Calculated properties

When H₂S adsorbed on fluorinated monoclinic ZrO₂(001) with 7.5 bridging F per nm² (coverage 0.93 per nm², intact) is calculated with r²SCAN+rVV10, the shortest S-Zr bond length between adsorbate and surface is 2.83 Å, the shortest H-bond distance r(H···O), adsorbate S-H donor is 2.03 Å and the largest change in d(S–H) from the free to the adsorbed molecule is 0.017 Å.